## PdNiF6 (palladium nickel fluoride) (R-3), (11-20)-oriented surface, film 4.9 angstroms in thickness
HSE06 results
conduction band minimum below the vacuum level: 6.8 eV

## ordered HfTa0.5Nb1.5N3 (P3m1), neutral vacancy on the niobium sublattice (site 1 of 3), 48-site supercell, all Δμ = 0 relative to the elemental phases
HSE06 results
remark: doubtful: it includes the strain energy of another functional's geometry
formation energy: 3.2 eV

## CaIr2O6 (P-31m)
r2SCAN results
length of lattice vector a: 5.232 angstrom
c-axis lattice parameter: 4.884 angstrom
crystallographic density Dx: 7.465 g cm⁻³
avg. NN distance rNN: 2.008 angstrom
minimum atomic pair distance r_min: 1.963 angstrom

## Fe5Si (Cmmm)
PBEsol results
aggregate compressional wave velocity VP: 6.862 km s⁻¹
aggregate shear-wave velocity VS: 3.677 km s⁻¹
elastic-constant Debye temperature TD: 555.9 K